Simulation summary

Rb2ZnNp3O12 [C2/m] was studied in r2SCAN+U, where its ⟨q$_{Bader}$⟩(Rb) equals 0.93 e, its ⟨q$_{Bader}$⟩(Zn) equals 1.47 e, its ⟨q$_{Bader}$⟩(Np) equals 2.94 e and its ⟨q$_{Bader}$⟩(O) equals -1.01 e.

Within r2SCAN+rVV10, phosphorus pentachloride (PCl$_{5}$) [C2/m, No. 12] is found to have an energy spacing of the two uppermost valence bands of 0.00 eV.